r²SCAN+rVV10 run on pristine CoSi₂(111) terminated by a complete Si–Co–Si triple layer, surface Si atom (bonded to 3 Co and 3 Si, and to O of the adsorbate; 0.1 Å below the adsorbate-free surface's top heavy atom) beside reacted HCOOH (split into OH (on Si) and CHO (on Co and Si)), 0.91 nm⁻² coverage (remark: other products may be lower) finished: minimum bond distance r_min(Si–Co) = 2.23 Å, longest Si–Co bond length = 2.34 Å, Si-Si bond length (min) = 2.55 Å, maximum bond distance r_max(Si–Si) = 2.60 Å, distance from surface Si to the bonded O atom of the adsorbate = 1.77 Å